At the PBEsol+D3(BJ) level, a sheet of As4S3Se3 (space group Cm, #8) (3 layers thick) (remark: doubtful) shows an ionization energy of 4.85 eV.
At the DFT (PBEsol) level, Mn2FeNi (space group P4mm, #99) (remark: doubtful) shows a formation energy of 0.00 eV/atom.
According to DFT-LDA, Cd3MgZn2Te6 (space group P31m, #157) has an elastic Debye temperature of 184.2 K.
According to vdW-DF-cx, Ti3MoAl8 (space group Imm2, #44) has a density of states within about 0.4 eV of the Fermi level of 0.566 states/eV per atom.
According to PET-OMat-S (machine-learned potential), CsKBr2 (space group P-3m1) has a formation energy of -1.86 eV/atom.
At the DFT (PBE) level, the (11-20) surface of InAlO3 (space group R3c) (5.2 Å film) shows a mean distance to the nearest neighbour of 1.927 Å, a distance between the film's outermost nuclei of 4.373 Å and a shortest distance between two atoms of 1.844 Å.
At the DFT (PBEsol) level, the (10-10) facet of wurtzite gallium antimonide (space group P63mc, #186) (14.9-Å-thick slab) shows an electron affinity of 4.07 eV. As measured, GaSb (F-43m) has an electron affinity of 4.08 eV.
At the DFT (PBEsol) level, YNi2B2C (yttrium nickel borocarbide) (space group I4/mmm, #139) shows a lattice constant a of 3.502 Å, a lattice constant c of 10.32 Å, a density of 6.294 g/cm³, a mean distance to the nearest neighbour of 1.846 Å and a shortest distance between two atoms of 1.492 Å. Measurements on it find a = 3.52 Å (approximate).